Computed values

Crystal, Space group, Method, Lattice constant a [Å], Lattice constant c [Å]
barium iridium rhodium boride (BaIrRhB₂), I-4m2, r2SCAN meta-GGA, 3.922, 11.46